Simulation summary

Task: estimate the r²SCAN result for an O atom (bonded to 2 In and 1 Zn; 3.36 Å from the defect) at interstitial H (charge -1; as a hydroxyl; nearest metals Ga at 2.5 Å, In at 2.7 Å, Zn at 3.0 Å, In at 3.4 Å and In at 3.5 Å) in a-InGaZnO4 (cooling rate 270 K/ps) (remark: such values missed their lab check; a learned potential made the glass; it may ionize in a larger cell; metals trap two of the electrons, and in HSE06 such forms are almost never as stable as charge +1).
Answer: electric quadrupole coupling constant C_Q of the O-17 nucleus 5.64 MHz and electric field gradient asymmetry parameter 0.44

Q: What does r2SCAN-D4//PBE0-D3(BJ) give for the gas-phase reaction ZnMe(iPr) → ZnHMe + propene (remark: not checked against measurements)?
A: The single-step enthalpy barrier at 298 K is 174.4 kJ/mol.

Q: What does rev-vdW-DF2//r2SCAN+rVV10 give for V(NMe2)4 adsorbed on α-cristobalite SiO2(101) with 4.9 single silanols per nm² (coverage 0.61 per nm², reacted: VC8H26N4 (with H2 from the surface, on O)) (remark: the same calculation in r2SCAN+rVV10 missed its lab check; other products may be lower)?
A: The reactive adsorption energy from the gas (negative if exothermic) is -1.93 eV.

Task: estimate the HSE06-D3//r2SCAN+rVV10 result for H2O adsorbed on bare bixbyite-structured In2O3(111) (coverage 0.56 × 10¹⁴ cm⁻², molecular state).
Answer: adsorption energy (negative if bound) -0.92 eV

Q: What does r2SCAN+rVV10 give for TiO2 (brookite, 8 f.u.) with In-for-Ti substitution (×2) and O vacancy (×1) (lowest-energy configuration found, zero stress) (remark: this method missed its lab check; these methods wrongly put other TiO2 phases below rutile; the brookite cell's phonons weren't tested)?
A: The energy with the rutile phase taken as zero is 37.8 meV per formula unit.

Task: estimate the scalar-relativistic PBE0 result for the isolated neutral V–Au diatomic system (lowest-energy electronic solution found, vs. two non-interacting atoms) (remark: not checked against measurements).
Answer: interaction energy at a separation of 0.3 Å 10103.0 eV, interaction energy at a separation of 0.35 Å 6743.2 eV, interaction energy at a separation of 0.4 Å 4602.6 eV, interaction energy at a separation of 0.45 Å 3233.3 eV, interaction energy at a separation of 0.5 Å 2338.3 eV and interaction energy at a separation of 0.6 Å 1292.3 eV

Task: estimate the scalar-relativistic PBE0 result for a pair of neutral S atoms in vacuum (lowest state identified, atoms colliding head-on, vs. initial relative kinetic energy) (remark: not checked against measurements).
Answer: classical turning point at 1000 eV 0.4285 Å and classical turning point at 3000 eV 0.2636 Å

Task: estimate the r2SCAN ΔSCF on r2SCAN+rVV10 geometries result for a C atom (bonded to 3 H and C; the lower in binding energy of 2 such; one of 2 alike) of gaseous N,N'-diisopropylformamidine (HiPr-fmd) (isolated molecular species).
Answer: EB(C 1s) (E_vac = 0, calibrated to one experimental line) 289.97 eV, C 1s binding energy shift relative to C bonded to 4 H in gas-phase CH4 -0.87 eV, initial-state C 1s chemical shift referenced to C bonded to 4 H atoms in the free CH4 molecule -0.10 eV and core-hole screening part of the C 1s CLS relative to C coordinated to 4 H in an isolated CH4 molecule -0.77 eV

Q: What does ωB97M-V//r2SCAN+rVV10 give for adsorbed TiCl4 on Ge(111):Cl with every surface Ge site bearing one Cl (coverage 0.80 × 10¹⁴ cm⁻², molecular state) (remark: not checked against measurements)?
A: The adsorption energy (negative if bound) is -0.35 eV.

Q: What does CCSD(T)//ωB97X-D3(BJ) give for the gas-phase dissociation acnac → CH3NCCHC(O)CH3 + CH3 (parent molecule: the neutral radical of the 4-methylamino-3-penten-2-onato ligand) (remark: not checked against measurements)?
A: The bond dissociation energy (BDE) at 0 K is 1.59 eV.

Q: What does optB88-vdW//rev-vdW-DF2 give for CH2C(CH)O adsorbed on the Ru(0001) surface (remark: the same calculation in rev-vdW-DF2 missed its lab check)?
A: The reaction energy to form it from the gases CH4, H2O and H2 is 2.84 eV.

Q: What does PBE0-D3(BJ)/SMD//B3LYP-D4 with no outer waters give for the aqueous conversion of [Ga(OH)3(H2O)2] (trigonal bipyramidal, singlet) to [Ga(OH)3(H2O)] (tetrahedral, singlet) (balanced with H2O(l)) (remark: not checked against measurements)?
A: The change in standard Gibbs free energy at 25 °C is -12.7 kJ/mol.

Q: What does HSE06 ΔSCF on r2SCAN+rVV10 geometries give for an Al atom (bonded to 3 C, and to N of the surface) of intact adsorbed AlMe3 on Si3N4 (amorphous, 4.3 NH2 + 4.3 NH per nm²) (adsorption density 0.86 nm⁻²) (remark: not checked against measurements; one small patch, and a learned potential made the glass; the surface is metastable, as it has a lower form)?
A: The EB(Al 2p3/2) − EB(Al 2p3/2, Al bonded to 3 C in gaseous AlMe3) is -3.11 eV.

Q: What does RPBE give for RhZn (Pm-3m) (remark: not checked against measurements)?
A: The squared intraband plasma frequency in energy units, ħ²ω_p² is 45.7 eV².

Q: What does ωB97M-V//ωB97X-D3(BJ) give for gaseous GaS (name: gallium monosulfide)?
A: The adiabatic EA is 2.73 eV.

Q: What does harmonic transition-state theory on RPBE//rev-vdW-DF2 give for loss of one H atom from adsorbed SiHCl2 to the surface, forming SiCl2* and H*, on Si-terminated TiSi2 (C54) (111)?
A: The log10 of the forward rate coefficient in s⁻¹ at 200 °C is 11.2, the log10 of the forward rate coefficient in s⁻¹ at 300 °C is 11.6, the log10 of the forward rate coefficient in s⁻¹ at 400 °C is 11.8 and the log10 of the reverse rate constant in s⁻¹ at 300 °C, per site at unit coverages is 10.6.

Task: estimate the HSE06 on r2SCAN geometries result for an O atom (bonded to 3 In and 1 Zn; 3.43 Å from the defect) at interstitial H (charge -1; as H on metal; nearest metals In at 1.9 Å, In at 2.0 Å, Zn at 3.1 Å, Zn at 3.3 Å and Zn at 3.5 Å) in amorphous In-Ga-Zn oxide (In:Ga:Zn = 2:1:2) (remark: such values missed their lab check; a learned potential made the glass; usually not the lowest form at this charge; includes a lasting rearrangement of the glass).
Answer: electric quadrupole coupling constant C_Q of the O-17 nucleus -2.80 MHz

Q: What does PBE0-D3(BJ)//ωB97X-D3(BJ) give for the gas-phase dissociation Si(OMe)2(OtBu) → Si(OMe)(OtBu) + OCH3 (remark: not checked against measurements)?
A: The bond dissociation energy (BDE) at 0 K is 2.80 eV.

Q: What does rev-vdW-DF2 give for N(CH3)2 adsorbed on the Mo(110) surface?
A: The nearest surface Mo distance from adsorbate N is 2.20 Å, the d_max(C-H) within the adsorbate is 1.11 Å and the C–N bond distance in the adsorbate is 1.48 Å.

Task: estimate the r2SCAN+rVV10 result for a shorted MIM capacitor with a wurtzite AlN(0001) dielectric and W(110) electrodes (8 cation planes thick, bcc W strained to fit the film, abrupt single-domain model, polarized from bottom to top, with one N moved from the film's outermost layer into the electrode at the bottom interface, one per 42 Å², neutral cell, planes counted from the interface that the polarization points away from) (remark: not checked against measurements).
Answer: mean cation Bader charge q_Bader in cation plane 7 2.39 e and mean cation Bader charge q_Bader in cation plane 8 2.20 e

Task: estimate the r2SCAN-D4//ωB97X-D3(BJ) result for the PtOCl + Cl⁻ channel of DEA to gaseous PtOCl2 (remark: not checked against measurements; a ground state's spin is unsure).
Answer: thermochemical onset at 0 K -1.24 eV

Task: estimate the rev-vdW-DF2 result for the band of the rock of SiH3 bonded to Ge (2 modes per cell) at the reacting site after the step SiH3CH3(g) → SiH3* + CH3* (at neighbouring atoms of two dimers in one row (bare Ge and bare Ge)) on otherwise H-covered Si(001)-2×1 (2.4 nm² cell) (remark: not checked against measurements; the product may have lower forms).
Answer: IR intensity per cell from the dynamic dipole normal to the surface 0.8 km/mol

Task: estimate the ωB97M-V with measured sublimation enthalpies and rev-vdW-DF2's formation energy of the solid result for the reaction CoCp(CO)2(g) + 4 SiH3Cl(g) → CoSi2(s) + 2 SiCl2(g) + 5/2 C2H2(g) + 2 CO(g) + 6 H2(g) (remark: this method missed its lab check).
Answer: 298 K reaction enthalpy 5.69 eV

Task: estimate the scalar-relativistic r2SCAN result for the isolated neutral Kr–Xe diatomic system (minimum-energy electronic state among those found).
Answer: energy gap between the two lowest electronic configurations found at 1.6 Å 0.56 eV

Q: What does r2SCAN+rVV10 give for the reaction MoCl5 → MoCl4* + Cl* at a full inhibitor layer of pyrrole (bound by pyrrole → C4H4N* + ½ H2; 4.7 per nm²) on clean tungsten (110) surface (surface cell area 1.48 nm²) (remark: not checked against measurements; from a constrained structure, not a true saddle; the top may be a constrained point on the way into the layer)?
A: The TS energy relative to separated reactants is -0.99 eV and the ΔE‡ shift of the TS level by the inhibitor (inhibited − uninhibited, best site on each) is 5.77 eV.

Task: estimate the PBEsol on r2SCAN geometries result for gallium on the tantalum sublattice at the (0001) stacking fault in TaSi2 (tantalum disilicide) (P6_222, no. 180) (R = 1/6[2-1-10]) (remark: not checked against measurements; a lower structure may be missing).
Answer: ΔE_seg (site adjacent to the fault plane, nearest position, negative = segregation favored) -0.028 eV and E_seg at the most stable site near the fault, negative for binding -0.190 eV

Task: estimate the harmonic transition-state theory on rev-vdW-DF2 result for the dissociation of adsorbed Mo(OH)Cl4 into adsorbed MoCl4 and OH on Si-terminated hexagonal MoSi2(10-11) (remark: this method missed its lab check on barriers; the surface itself rearranges).
Answer: log10 of the forward rate coefficient in s⁻¹ at 200 °C 6.3, log10 of the forward rate coefficient in s⁻¹ at 300 °C 7.6, log10 of the forward rate coefficient in s⁻¹ at 400 °C 8.6 and log10 of the reverse rate constant in s⁻¹ at 300 °C, per site at unit coverages 5.8

Task: estimate the r2SCAN+rVV10 result for Sn-doped t-Hf0.5Zr0.5O2 (P42/nmc, 6.25% Sn on cation sites) (polar-phase (001) in-plane lattice, ε∥ = 0%, this phase in its lowest-energy epitaxial orientation, single quasirandom Hf15Zr15Sn2O64 supercell).
Answer: crystallographic density 8.206 g/cm^3 and effective polar phonon frequency 170 cm⁻¹

Task: estimate the HSE06 on r2SCAN geometries result for SnO2 (P42/mnm) with Ti on 6.25% of the Sn sites (1.7×10²¹ cm⁻³) (periodic array of neutral dopants, at the undoped r2SCAN lattice, no spin-orbit coupling) (remark: not checked against measurements).
Answer: number of free carriers per dopant atom in the host bands 0.00, calculated Eg (undoped host) 2.827 eV and calculated gap between occupied and unoccupied bands of the doped supercell at the sampled k-points 2.985 eV

Task: estimate the vdW-DF2 result for HNMe2 adsorbed on TiN(111), with a full layer of NH in the places of the next N (coverage 1.08 × 10¹⁴ cm⁻², molecular state) (remark: not checked against measurements; an idealized termination).
Answer: adsorption energy (negative if bound) -0.35 eV

Q: What does ωB97M-V/SMD//B3LYP-D4 give for the aqueous reaction H3PO4 + Si(OH)2(NHSiH3)(OP(O)(OH)2) → SiH3(NH2) + Si(OH)2(OP(O)(OH)2)2 (1 M in pure H2O, no dissociation, no explicit solvent waters) (remark: checked against only a few measurements)?
A: The Gibbs free energy of reaction at 25 °C is -43.0 kJ/mol and the reaction electronic energy is -47.9 kJ/mol.

Q: What does r2SCAN+rVV10 on rescaled rev-vdW-DF2 geometries give for a single hafnium solute atom on a substitutional site 5.2 Å below the (110) surface of rhodium (remark: the same calculation in rev-vdW-DF2 missed its lab check on pure metals)?
A: The E_sub (Hf replacing Rh, solid Hf and Rh as references) is -2.68 eV.